formula & space group & system & functional & result & lab value \\
\hline
MnCrVO6 & P-421m & - & r²SCAN+U & energy of formation -2.15 eV per atom & - \\
TaWSi4 & P4/mmm & - & r²SCAN & bulk modulus 213 GPa & - \\
W$_6$BaO$_{12}$ & R$\bar{3}$, rhombohedral & temperature: 300, grain: 50, mass of: Ba, mass: 24.0 & Boltzmann equation in r²SCAN, with Ba's mass set to 24 & mean lattice thermal conductivity in grains of 50 nm at 300 K by the Boltzmann equation in r2SCAN, with one element's mass changed 2.68 W/(m K) & - \\
RuSb$_2$S (010) surface & P2$_1$/c, monoclinic & - & r²SCAN & surface energy 0.61 J/m² & - \\
ZrMn$_3$Rb$_4$O$_2$F$_{10}$ & P4/mmm, tetragonal & - & r²SCAN+rVV10 & density 4.58 g/cm³; energy above competing phases 33 meV/atom; cohesive energy 4.83 eV/atom & - \\
PdBe$_2$O$_3$ & P4$_2$/mmc, tetragonal & - & r²SCAN & bulk modulus 210 GPa & - \\
Ta$_2$O$_3$Cl$_3$ & Cmmm, orthorhombic & - & HSE06 & energy above competing phases 36 meV/atom & - \\
In$_2$MgSe$_2$I$_2$ & R$\bar{3}$m, rhombohedral & temperature: 300 & Boltzmann equation in r²SCAN+rVV10 & mean lattice thermal conductivity at 300 K by the Boltzmann equation in r2SCAN 4.51 W/(m K); lattice thermal conductivity in its worst direction at 300 K by the Boltzmann equation in r2SCAN 0.59 W/(m K); ratio of the lattice thermal conductivity in r2SCAN with dispersion forces at 300 K in the best direction to that in the worst 10.9; mean width of the phonons, as a share of their frequency, in r2SCAN with dispersion forces at 300 K 2.7 %; share of the lattice thermal conductivity that is tunnelling between modes at 300 K by the Boltzmann equation in r2SCAN 1.00 % & - \\
ZnBe$_2$Li$_3$As$_3$ & P3m1, trigonal & - & r²SCAN & volume 15.3 Å³ per atom & - \\
PdZnCu$_2$O$_4$ & Cmmm, orthorhombic & - & r²SCAN+U & largest atomic moment 0.62 μB; magnetisation 0.00 T; lead of parallel spins over the best other order -17.8 meV per magnetic atom & - \\
Y$_4$SiS$_3$ & I4/mmm, tetragonal & spin-orbit: if heavy & r²SCAN & phonon-limited resistivity at 300 K along the best direction in r2SCAN, with any correction for spin-orbit coupling 18.73 μΩ cm; ratio of the highest to the lowest resistivity by direction in r2SCAN, with any correction for spin-orbit coupling 1.20; phonon-limited resistivity at 77 K by Ziman's formula in r2SCAN, with any correction for spin-orbit coupling 2.66 μΩ cm; rise of the phonon-limited resistivity with temperature at 300 K in r2SCAN, with any correction for spin-orbit coupling 0.375 % per K; Drude lifetime of the electrons at 300 K in r2SCAN, with any correction for spin-orbit coupling 11.8 fs; plasma energy in r2SCAN 4.58 eV & - \\
Ni$_{15}$Ge$_2$O$_{19}$ & P$\bar{3}$1m, trigonal & - & r²SCAN+U & density 5.64 g/cm³; energy above competing phases 100 meV/atom & - \\
Au$_2$Sb$_2$TeSe (010) surface & P$\bar{1}$, triclinic & - & r²SCAN+rVV10 & ionization potential 5.00 eV & - \\
DyCsSb$_2$Te$_5$ (100) surface & Pnma, orthorhombic & - & r²SCAN+rVV10 & surface energy 0.37 J/m² & - \\
Sc$_4$O$_3$N & Pm$\bar{3}$m, cubic & - & r²SCAN & density 4.55 g/cm³; energy above competing phases 46 meV/atom; cohesive energy 6.62 eV/atom; states at Fermi level 0.33 per eV per atom & - \\
InCl3 & C2/m & - & r²SCAN & energy of formation -1.40 eV per atom & formation enthalpy -537 kJ/mol (298 K) \\